1. aqueous-phase [Ru(OH)3(H2O)3], octahedral, S = 1/2: B3LYP-D4/C-PCM with no outer waters shortest bond distance r(Ru–OH) 1.953 Å, longest Ru–OH bond 2.038 Å, distance from Ru to the nearest coordinated water oxygen 2.167 Å, longest Ru–water bond distance 2.194 Å